Computed values

crystal & symmetry & functional & Seebeck coefficient S of the undoped material at 900 K [μV K⁻¹] \\
\hline
Ba2 In1 S5 Sb1 & No. 36 & r2SCAN + spin-orbit coupling & -202 \\